{"compound": "trigonal MgZn5S3Te3", "space_group": "P3m1, #156", "system": "P incorporated on the S sublattice (next to 4 Zn), 1 in 9", "method": "r2SCAN", "substitution energy E_sub [eV]": 1.9}